bare W(110) versus methylated amorphous SiO2 (a model of SiOCH), with 2.8 Si-CH3 and 1.4 OH per nm², initial uptake of bis(ethylcyclopentadienyl)ruthenium after the inhibitor acetylacetone (enol) (100 Pa; a full layer wherever it stays), precursor at 10 Pa by transition-state theory on rev-vdW-DF2//r2SCAN+rVV10 (no better than guessing on published processes) (remark: this method missed its lab check on sticking probabilities; first steps on ideal surfaces, not a film's selectivity; one patch of a glass that a learned potential made; the limits are for a further step that takes 1 s or no time; the slab may have a lower form; this approach missed its lab check on selectivity; uptake on SiOCH may be too high; uptake on W(110) may be too high) => minimum log10 ratio of the uptake rate on W(110) to that on SiOCH at 150 °C 0.2, upper bound of log_10(r_W(110)/r_SiOCH), r = uptake rate, at 150 °C 3.2